DFT results

Formula  Symmetry  System  Method  Remark  Surface energy [J/m2]
Ga4NiRu2La  R-3m, No. 166  (10-10) face, d_slab = 3.6 Å  HSE06  doubtful: it includes the strain energy of another functional's geometry  1.45
In2Y6N  Fm-3m, No. 225  (111) face, d_slab = 16.6 Å  HSE06  doubtful: it includes the strain energy of another functional's geometry  1.02
Ti2Se3  R-3c  (10-11) surface, 10.3 Å film  LDA  doubtful: it includes the strain energy of another functional's geometry  1.03
Al3Pt4Sc  R-3m, No. 166  (11-20) face, d_slab = 4.3 Å  GGA-PBEsol  -  1.59